Bi₂SbTe (R3̄m), (112̄0)-oriented surface, 13.8 Å thick film by HSE06 -> theoretical bandgap 0.00 eV